Calculated properties

* Pd₃Se₂ (space group R32): r²SCAN elastic constant C33 151.0 GPa, elastic constant C44 34.71 GPa, Poisson's ratio (Hill average) 0.350, longitudinal speed of sound in a polycrystal 4.120 km/s, transverse speed of sound in a polycrystal 1.980 km/s, elastic Debye temperature 248.8 K
* MnWP2 (space group P63/mmc): r²SCAN (remark: doubtful) elastic constant C33 299.6 GPa, elastic constant C44 176.8 GPa, Poisson's ratio (Hill average) 0.196, longitudinal speed of sound in a polycrystal 5.914 km/s, transverse speed of sound in a polycrystal 3.636 km/s, elastic Debye temperature 497.5 K
* CdTe (space group R3m): PBE0-1/3 elastic constant C33 71.61 GPa, elastic constant C44 12.95 GPa, Poisson's ratio (Hill average) 0.338, longitudinal speed of sound in a polycrystal 3.295 km/s, transverse speed of sound in a polycrystal 1.631 km/s, elastic Debye temperature 166.7 K [measured: CdTe (F-43m): Poisson's ratio = 0.4, Debye temperature = 162 K; CdTe (zincblende, F-43m): longitudinal speed of sound = 3.4 km/s (300 K), transverse speed of sound = 1.7 km/s (300 K)]
* GaCoMg (space group P4/nmm): PBEsol elastic constant C33 139.4 GPa, elastic constant C44 22.87 GPa, Poisson's ratio (Hill average) 0.312, longitudinal speed of sound in a polycrystal 4.852 km/s, transverse speed of sound in a polycrystal 2.537 km/s, elastic Debye temperature 339.1 K
* LaFAt2 (space group R3m): HSE06+D3 elastic constant C33 14.51 GPa, elastic constant C44 2.99 GPa, Poisson's ratio (Hill average) 0.286
* BeRbP (space group P6₃/mmc): r²SCAN elastic constant C33 89.17 GPa, elastic constant C44 21.97 GPa, Poisson's ratio (Hill average) 0.196, longitudinal speed of sound in a polycrystal 5.517 km/s, transverse speed of sound in a polycrystal 3.393 km/s, elastic Debye temperature 395.1 K
* Al₄SnRhSc (space group P4/mmm), using the ScRhGaAl₄ cell parameters: PBEsol elastic constant C33 237.4 GPa, elastic constant C44 51.43 GPa, Poisson's ratio (Hill average) 0.301, longitudinal speed of sound in a polycrystal 6.352 km/s, transverse speed of sound in a polycrystal 3.390 km/s, elastic Debye temperature 442.2 K
* PtNi2Si4 (space group R-3m): r²SCAN elastic constant C33 395.6 GPa, elastic constant C44 86.94 GPa, Poisson's ratio (Hill average) 0.320, longitudinal speed of sound in a polycrystal 6.124 km/s, transverse speed of sound in a polycrystal 3.149 km/s, elastic Debye temperature 440.2 K
* HfZrIr2Co2Cd2 (space group P-4m2), on the lattice of HfZrIr2Co2In2: PBEsol elastic constant C33 211.3 GPa, elastic constant C44 89.46 GPa, Poisson's ratio (Hill average) 0.349, longitudinal speed of sound in a polycrystal 4.395 km/s, transverse speed of sound in a polycrystal 2.115 km/s, elastic Debye temperature 281.1 K
* Ga₃Ni₂Co (space group P4/mmm): r²SCAN elastic constant C33 198.7 GPa, elastic constant C44 103.6 GPa, Poisson's ratio (Hill average) 0.358, longitudinal speed of sound in a polycrystal 5.360 km/s, transverse speed of sound in a polycrystal 2.517 km/s, elastic Debye temperature 370.6 K
* SrCsP (space group P4/nmm), using the CsCaP cell parameters: HSE06 elastic constant C33 48.54 GPa, elastic constant C44 6.70 GPa, Poisson's ratio (Hill average) 0.331, longitudinal speed of sound in a polycrystal 3.391 km/s, transverse speed of sound in a polycrystal 1.705 km/s, elastic Debye temperature 174.0 K
* Al₃Ga₃P₄Sb₂ (space group P3m1), using the Ga₃Al₃P₄As₂ cell parameters: HSE06 elastic constant C33 191.1 GPa, elastic constant C44 37.84 GPa, Poisson's ratio (Hill average) 0.309, longitudinal speed of sound in a polycrystal 6.179 km/s, transverse speed of sound in a polycrystal 3.245 km/s, elastic Debye temperature 390.1 K
* BCl₃ (space group P6₃/m), at 8 GPa: rev-vdW-DF2 elastic constant C33 79.39 GPa, elastic constant C44 14.83 GPa, Poisson's ratio (Hill average) 0.292
* AuCaP (space group I4̄m2): HSE06 elastic constant C33 162.8 GPa, elastic constant C44 22.39 GPa, Poisson's ratio (Hill average) 0.337, longitudinal speed of sound in a polycrystal 4.114 km/s, transverse speed of sound in a polycrystal 2.040 km/s, elastic Debye temperature 245.6 K
* CdCaSr₄ (space group P4/mmm): HSE06 elastic constant C33 17.03 GPa, elastic constant C44 11.99 GPa, Poisson's ratio (Hill average) 0.274, longitudinal speed of sound in a polycrystal 2.929 km/s, transverse speed of sound in a polycrystal 1.635 km/s, elastic Debye temperature 150.3 K
* W2Ir3Ru3 (space group P-3m1), on the lattice of Nb2Ir3Ru3: r²SCAN elastic constant C33 628.1 GPa, elastic constant C44 169.7 GPa, Poisson's ratio (Hill average) 0.241, longitudinal speed of sound in a polycrystal 5.681 km/s, transverse speed of sound in a polycrystal 3.320 km/s, elastic Debye temperature 447.8 K
* SeO₂ (space group P4₂/mbc): rev-vdW-DF2 elastic constant C33 127.5 GPa, elastic constant C44 2.05 GPa, Poisson's ratio (Hill average) 0.356
* BaTa4C6 (space group P4/mmm): r²SCAN elastic constant C33 274.3 GPa, elastic constant C44 47.82 GPa, Poisson's ratio (Hill average) 0.363, longitudinal speed of sound in a polycrystal 5.146 km/s, transverse speed of sound in a polycrystal 2.385 km/s, elastic Debye temperature 323.3 K
* MoWNbS₆ (space group P3m1): rVV10 elastic constant C33 56.69 GPa, elastic constant C44 14.23 GPa, Poisson's ratio (Hill average) 0.251
* CsAgO (space group I4/mmm), on the lattice of CsAuO: CAM-B3LYP elastic constant C33 38.24 GPa, elastic constant C44 5.66 GPa, Poisson's ratio (Hill average) 0.339, longitudinal speed of sound in a polycrystal 2.653 km/s, transverse speed of sound in a polycrystal 1.309 km/s, elastic Debye temperature 143.8 K
* PbAl₂MgO₆ (space group R3), using the MgAl₂GeO₆ cell parameters: PBEsol elastic constant C33 349.4 GPa, elastic constant C44 125.0 GPa, Poisson's ratio (Hill average) 0.299, longitudinal speed of sound in a polycrystal 7.848 km/s, transverse speed of sound in a polycrystal 4.200 km/s, elastic Debye temperature 668.8 K
* Pd5GaP (space group P4/mmm): r²SCAN elastic constant C33 276.1 GPa, elastic constant C44 66.35 GPa, Poisson's ratio (Hill average) 0.332, longitudinal speed of sound in a polycrystal 5.168 km/s, transverse speed of sound in a polycrystal 2.590 km/s, elastic Debye temperature 352.7 K
* Mg₂GeTe₄ (space group I4̄2m), using the Mg₂SiTe₄ cell parameters: HSE06 elastic constant C33 27.64 GPa, elastic constant C44 16.34 GPa, Poisson's ratio (Hill average) 0.326, longitudinal speed of sound in a polycrystal 2.932 km/s, transverse speed of sound in a polycrystal 1.491 km/s, elastic Debye temperature 152.7 K
* Pt₇Ru₂ (space group P3̄1m): HSE06 elastic constant C33 466.7 GPa, elastic constant C44 94.31 GPa, Poisson's ratio (Hill average) 0.369, longitudinal speed of sound in a polycrystal 4.526 km/s, transverse speed of sound in a polycrystal 2.062 km/s, elastic Debye temperature 282.5 K
* Al₃MgSr (space group I4̄m2): HISS elastic constant C33 116.4 GPa, elastic constant C44 50.49 GPa, Poisson's ratio (Hill average) 0.184, longitudinal speed of sound in a polycrystal 6.267 km/s, transverse speed of sound in a polycrystal 3.898 km/s, elastic Debye temperature 446.6 K
* AgCu₂Sb (space group P4/mmm): PBEsol elastic constant C33 151.6 GPa, elastic constant C44 30.84 GPa, Poisson's ratio (Hill average) 0.383, longitudinal speed of sound in a polycrystal 4.079 km/s, transverse speed of sound in a polycrystal 1.775 km/s, elastic Debye temperature 238.5 K
* AlNaMg₂Se₄ (space group I4̄2m): PBEsol elastic constant C33 35.12 GPa, elastic constant C44 20.59 GPa, Poisson's ratio (Hill average) 0.366, longitudinal speed of sound in a polycrystal 4.050 km/s, transverse speed of sound in a polycrystal 1.859 km/s, elastic Debye temperature 210.1 K
* BiSrPO₆ (space group P312): r²SCAN elastic constant C33 122.5 GPa, elastic constant C44 43.19 GPa, Poisson's ratio (Hill average) 0.300, longitudinal speed of sound in a polycrystal 5.511 km/s, transverse speed of sound in a polycrystal 2.943 km/s, elastic Debye temperature 411.4 K
* Mg2CuAlS4 (space group I-42m): r²SCAN elastic constant C33 97.99 GPa, elastic constant C44 35.42 GPa, Poisson's ratio (Hill average) 0.334, longitudinal speed of sound in a polycrystal 6.280 km/s, transverse speed of sound in a polycrystal 3.136 km/s, elastic Debye temperature 383.4 K
* Zn₂Ir₂TiScMg₂ (space group P4̄m2), using the Mg₂TiVIr₂Zn₂ cell parameters: r²SCAN elastic constant C33 212.8 GPa, elastic constant C44 103.3 GPa, Poisson's ratio (Hill average) 0.340, longitudinal speed of sound in a polycrystal 5.271 km/s, transverse speed of sound in a polycrystal 2.594 km/s, elastic Debye temperature 354.2 K
* Zr₂GeC MAX phase: PBEsol elastic constant C33 265.5 GPa, elastic constant C44 107.9 GPa, Poisson's ratio (Hill average) 0.251, longitudinal speed of sound in a polycrystal 6.376 km/s, transverse speed of sound in a polycrystal 3.678 km/s, elastic Debye temperature 481.2 K
* CsAcS2 (space group P63/mmc): r²SCAN elastic constant C33 57.56 GPa, elastic constant C44 16.98 GPa, Poisson's ratio (Hill average) 0.273, longitudinal speed of sound in a polycrystal 3.510 km/s, transverse speed of sound in a polycrystal 1.962 km/s, elastic Debye temperature 198.4 K